First-principles data

nickeline (nickel arsenide) by r2SCAN+rVV10 => density 7.95 g/cm³, cohesive energy 4.30 eV/atom, states at Fermi level 0.456 per eV per atom [experiment: density = 7.77 g/cm³ (hexagonal, 298 K)]
TiNb3Al2C2 (space group P3m1), (0001) surface by r²SCAN => surface energy 2.27 J/m²
monoclinic Li2ZrO3 (space group C2/c), (10-1) surface by r²SCAN => adsorption energy of whole H2 in r2SCAN -0.12 eV
MgFeTi(PO4)3 (space group R3c), (11-20)-oriented surface by r2SCAN+U => surface energy 1.20 J/m²
TlNi3Se3 (space group R-3) by r²SCAN => energy of formation -0.30 eV per atom
Ni16Ti7SbO32 (space group P-43m) by PBEsol => bulk modulus 196 GPa
calcium-ferrite-type CaV2O4 by r²SCAN => shear modulus 102 GPa, Young's modulus 258 GPa
HoAgTe2 (space group P-421m) by r2SCAN+rVV10 => bulk modulus 49 GPa
LiGeTaO5 (space group C2/c), (100) surface by r²SCAN => surface energy 1.25 J/m²
Ag2SnTe2S (space group Cmc21), Pd on Ag's site by the study of a defect (r2SCAN+rVV10, against HSE06's band edges) => defect's formation energy in mid-gap, under the growth that favours it 1.27 eV
TaBSe (space group Cmcm) by r2SCAN+rVV10 => bulk modulus 83 GPa
Fe3Zn5 (space group Cmmm), double counting: fixed, kelvin: 600 by r2SCAN+DMFT at 600 K with a fixed double counting => magnetic ions' share of the states at the poorer edge of the gap by DMFT, taken as 0 if there is no gap or a wide band sets it 0.00 %
Zn3BeS4 (space group I-42m), (1 0 2)-oriented surface by RPBE => adsorption energy of H by RPBE 1.79 eV
wolframite-type manganese molybdate, (0 1 0)-oriented surface by r2SCAN+U => adsorption energy of H on an anion -0.45 eV
Sr2AgIn3 (space group Cm) by r²SCAN => volume 28.7 Å³ per atom
Rb3NaW2O8 (space group P-3m1) by G₀W₀@r2SCAN (with r2SCAN's spin-orbit coupling added) => theoretical least direct gap by G0W0 with spin-orbit coupling 7.73 eV, theoretical excess of the least direct gap over the band gap by G0W0 with spin-orbit coupling 0.01 eV